PW6B95-D3(BJ)//ωB97X-D3(BJ) predicts that an intermediate of the gas-phase ligand exchange Ir(MeCp)(chd) + AlCl3 → Ir(chd)Cl + Al(MeCp)Cl2 (singlet, with both the old and the new bonds; chd: 1,3-cyclohexadiene) (remark: not checked against measurements) has an enthalpy at 298 K relative to the separated reactants of -12.7 kJ/mol.

PW6B95-D3(BJ)//ωB97X-D3(BJ) predicts that the reactant complex of the gas-phase reaction Si(CH3)2(N(CH3)2)2 + C6H5OH → Si(CH3)2(OC6H5)(N(CH3)2) + HN(CH3)2 (singlet; second reactant: a molecular model of a phenolic hydroxyl; surface modeled: an oxidised carbon mask, or a resist) (remark: not checked against measurements) has an enthalpy at 298 K relative to the separated reactants of -34.5 kJ/mol.

ωB97M-V//ωB97X-D3(BJ) gives the reactant complex of the gas-phase ligand exchange AlCl3 + Al(C2H5)3 → Al(C2H5)Cl2 + Al(C2H5)2Cl (singlet) (remark: not checked against measurements) an enthalpy at 298 K relative to the separated reactants of -55.8 kJ/mol.

ωB97M-V//ωB97X-D3(BJ) predicts that the pre-reaction complex of the gas-phase silylation RhCl(CO)2 + SiH4 → Rh(SiH3)(CO)2 + HCl (singlet state) (remark: not checked against measurements) has an enthalpy at 298 K relative to the separated reactants of -76.8 kJ/mol.

r2SCAN-D4//ωB97X-D3(BJ) gives the reactant complex of the gas-phase oxidative addition Co(CO)2(NO) + HI → CoHI(CO)2(NO) (singlet) (remark: not checked against measurements; spin-contaminated) an enthalpy at 298 K relative to the separated reactants of -68.0 kJ/mol.

r2SCAN-D4//ωB97X-D3(BJ) gives the pre-abstraction complex for TiBr4 + SiCl3 → TiBr3 + SiBrCl3 (gas phase) (doublet spin state) (remark: not checked against measurements) an enthalpy at 298 K relative to the separated reactants of -15.8 kJ/mol.

ωB97M-V//ωB97X-D3(BJ) gives a ligand-transfer intermediate in the gas-phase reaction RuCl4 + BH3 → RuHCl3 + BH2Cl (2S+1 = 1, both reactant-side and product-side bonds present) (remark: not checked against measurements; a ground state's spin is unsure) an enthalpy at 298 K relative to the separated reactants of -96.7 kJ/mol.

ωB97M-V//ωB97X-D3(BJ) predicts that the reactant complex of the gas-phase reaction CoCp(CO) + SiF(OH)(OSiH3)2 → CoH(OSiF(OSiH3)2)Cp(CO) (triplet; second reactant: a molecular model of a silanol beside a fluoride; surface modeled: silica) (remark: not checked against measurements) has an enthalpy at 298 K relative to the separated reactants of -44.9 kJ/mol.